## InGa2Al2As5 (space group I-4m2)
DFT-PBEsol results
bulk modulus K: 67 GPa

## Li2BiSbTe4 (space group P2/m)
SevenNet-0 (machine-learned potential) results
bulk modulus K: 32 GPa